{"compound": "WMn", "space_group": "Pm-3m", "method": "LDA", "remark": "not the ground state; doubtful", "net magnetic moment μ [μB/atom]": 0.07}